With ωB97M-V/SMD//B3LYP-D4, we obtain for the aqueous cleavage of the Si-O bond of SiF3-OSi(OH)3 (a cluster model of SiO2) by water (helped by H3PO4) (3 further explicit waters, etchant at 1 mol/L, associative path) (remark: this method missed its lab check; the change with temperature is unreliable) a Gibbs free energy barrier at 80 °C (largest rise from the reactants or any preceding minimum) of 52.5 kJ/mol, a log10(k_Eyring/s⁻¹) per bond at 80 °C with 1 mol/L etchant of 5.1, a Gibbs free energy barrier at 160 °C (largest rise from the reactants or any preceding minimum) of 70.9 kJ/mol and a log10(k_Eyring/s⁻¹) per bond at 160 °C with 1 mol/L etchant of 4.4. With r2SCAN ΔSCF on r2SCAN+rVV10 geometries, we obtain for a C atom (in C13H17HfO; bonded to 3 C and Hf; one of 2 alike) of the adsorbed product of the step O-H* + Hf(MeCp)2Me(OMe) → O-Hf(MeCp)2(OMe)* + CH4 on hydroxylated monoclinic HfO2 (-111) facet with 2.3 terminal OH and 2.3 μ-OH groups per nm² (surface coverage 0.76 nm⁻²) (remark: its lab check passed, but had no case like this; the product may have lower forms) a binding energy E_b of the carbon 1s level with respect to the vacuum level of the surface without adsorbates (calibrated to one measured line) of 289.93 eV. Calculations on an O atom (in CO; bonded to C) of reacted W(CO)6 (split into C5O5W (on Cu) and CO (on Cu)) on clean Cu(111) (surface coverage 1.14 nm⁻²) with RPBE ΔSCF on r2SCAN+rVV10 geometries (remark: its lab check passed, but had no case like this; other products may be lower) yield an O 1s binding energy (referenced to the Fermi level, calibrated to one measured line) of 531.33 eV. With ωB97M-V//ωB97X-D3(BJ), we obtain for the gas-phase ion-pair formation e⁻ + HfCl2(OtBu) → HfCl2⁻ + OtBu⁺ (rearranged) + e⁻ (remark: not checked against measurements) a 0 K thermochemical threshold energy of 9.82 eV. Calculations on a pair of neutral Ca and Re atoms in vacuum (lowest electronic state obtained, classical binary collision, repulsive part of the potential only, energy in the centre-of-mass frame) with scalar-relativistic LDA (remark: not checked against measurements) yield a momentum-transport cross section for collisions at 100 eV of 4.09 Å², a momentum-transport cross section for collisions at 300 eV of 2.61 Å², a momentum-transport cross section for collisions at 1000 eV of 1.46 Å² and a momentum-transport cross section for collisions at 3000 eV of 0.769 Å². Calculations on the reaction Ga-O + HF → Ga-F + H-O of one molecule with one Ga-O bond in non-crystalline InGaZnO4 (at one 1.84 Å bond picked as typical, with the attacked Ga bonded to 4 O, and the leaving O to 2 Ga and 2 In at angles of 104°, 121° and 135° to the bond, before the molecule comes) with r2SCAN+rVV10 (remark: a learned potential made the glass) yield an atoms-in-molecules (AIM) charge on the Ga undergoing attack of 1.89 e and a net Bader charge on the departing O of -1.31 e. Calculations on an N atom (in C6H18N3Si; bonded to 2 C and Si; N-C 1.44 to 1.45 Å, N-Si 1.74 Å) of reacted SiH(NMe2)3 (split into C6H18N3Si (on Ru) and H (on Ru)) on bare RuAl(110) surface (surface coverage 1.00 nm⁻²) with r2SCAN ΔSCF on r2SCAN+rVV10 geometries (remark: not checked against measurements; other products may be lower) yield an E_B(N 1s) + Φ(adsorbate-free surface) − E_B(N 1s, N bonded to 2 C and Si in gas-phase SiH(NMe2)3) of -0.86 eV, an initial-state part of the N 1s shift (relative to N bonded to 2 C and Si in gaseous SiH(NMe2)3, after adding the adsorbate-free surface's work function) of 0.99 eV and a final-state (screening) part of the N 1s shift (relative to N bonded to 2 C and Si in gaseous SiH(NMe2)3, after adding the adsorbate-free surface's work function) of -1.85 eV. Calculations on the gas-phase reaction Hf(MeCp)2Me(OMe) + HF → Hf(MeCp)2F(OMe) + CH4 with transition-state theory on PBE0-D3(BJ) (remark: not checked against measurements; the barrier from the reactants' complex may be much higher) yield a log10 of the effective first-order rate constant in s⁻¹ for 100 Pa of coreactant at 200 °C of 1.3, a log10 of the effective first-order rate constant in s⁻¹ for 100 Pa of coreactant at 300 °C of 1.5 and a log10 of the effective first-order rate constant in s⁻¹ for 100 Pa of coreactant at 400 °C of 1.6. With binary-encounter-Bethe (BEB) theory on Hartree-Fock orbitals with an ωB97M-V threshold, we obtain for gaseous SiF2BrI (name: bromodifluoroiodosilane) (remark: not checked against measurements) a k_ion (Maxwellian electrons, k_BT = 2 eV) of 2.9e-16 m³/s, a k_ion (Maxwellian electrons, k_BT = 3 eV) of 2.5e-15 m³/s, a k_ion (Maxwellian electrons, k_BT = 5 eV) of 1.7e-14 m³/s and a k_ion (Maxwellian electrons, k_BT = 10 eV) of 8.6e-14 m³/s. With r2SCAN+rVV10, we obtain for a gain peak (mostly the Si-H stretch of SiH2 bonded to C and Si) in the infrared difference spectrum (after less before, reacting groups only, field normal to the surface, 20 cm-1 line width) of the step SiH3CH3(g) → SiH2CH3* + H* (at two bonded surface atoms (bare Si and bare Si)) on otherwise hydrogen-covered silicon (110) face (lateral cell size 1.3 nm²) (remark: the product may have lower forms) a harmonic vibrational wavenumber ν̃ of 2188 cm⁻¹. Calculations on an In atom (bonded to 5 O; 2.49 Å from the defect) at an O vacancy holding two H (charge +2; as one H on metal and a hydroxyl; the missing O was bonded to 3 In; nearest metals In at 2.0 Å, In at 2.3 Å, In at 2.6 Å, In at 2.9 Å and In at 3.3 Å) in non-crystalline In–Ga–Zn oxide with [In]:[Ga]:[Zn] = 5:1:6 with r²SCAN (remark: such values missed their lab check, which had only other elements; a learned potential made the glass) yield a ¹¹⁵In quadrupolar coupling constant C_Q of 209 MHz and an EFG asymmetry parameter η of 0.82. Calculations on the gas-phase reaction SiH3CH3 → CH3 + SiH3 with ωB97M-V//PBE0-D3(BJ) in PySCF (remark: not checked against measurements) yield a heat of reaction, ΔH, at 298 K of 377.2 kJ/mol. Calculations on interstitial Mo inside the layer in free-standing monolayer 2H-MoSe2 with dielectric-dependent range-separated hybrid r2SCAN (remark: such values missed their lab check) yield a trap level E_t − E_v (+2/+1) of 0.30 eV, a trap depth E_c − E_t (+2/+1) of 2.14 eV and an ε(+2/+1) vs. vacuum of -5.69 eV. With scalar-relativistic PBE0, we obtain for an isolated pair of neutral Br and Pt atoms (lowest electronic state found, relative to the separate atoms) (remark: not checked against measurements; lacks spin-orbit coupling, which matters here) a pair interaction energy at an interatomic distance of 1.8 Å of 1.061 eV, a pair interaction energy at an interatomic distance of 2 Å of -2.148 eV and a pair interaction energy at an interatomic distance of 2.2 Å of -3.020 eV. With transition-state theory on ωB97M-V//r2SCAN+rVV10, we obtain for the reaction O-H* + Ru(dmbd)(CO)3 → O-Ru(CO)3(dmbd·H)* (Ru(dmbd)(CO)3 = tricarbonyl(2,3-dimethylbutadiene)ruthenium) on hydroxylated monoclinic ZrO2(-111), with 4.5 bridging OH per nm² (1.33 nm² cell, gas at 10 Pa) (remark: r2SCAN+rVV10 missed its lab check on sticking probabilities; a higher saddle may lie on the way; a lower path may exist; with estimated vibrations) a log10(k/s⁻¹) from the adsorbed state at 250 °C of -5.6. Calculations on interstitial H (H(i)) diffusion in cubic W (Im-3m) (at the highest-energy saddle point for 3D diffusion, H coordinated by 3 W) with r²SCAN yield a lower H vibrational frequency ħω normal to the jump path in a rigid host lattice of 189 meV and a higher H vibrational frequency ħω normal to the jump path in a rigid host lattice of 261 meV.